Calculated properties

crystal, symmetry, case, method, result
Ta6CrMo5, Immm, -, MACE-MPA-0 (machine-learned potential), energy of formation -0.16 eV per atom
C6H2F4O2, P2_1/c, at 0.5 GPa, HSE06+D3, lattice constant a 6.554 Å; lattice constant b 4.635 Å; lattice constant c 10.09 Å; density 2.094 g/cm³; mean distance to the nearest neighbour 1.240 Å; shortest distance from H to its first shell of neighbours 0.985 Å
Lu4SnTe4, C2/m, -, PET-OMAD-S (machine-learned potential), volume 30.3 Å³ per atom
AgLiAl2Te4, I-4, -, SG4, volume 29.5 Å³ per atom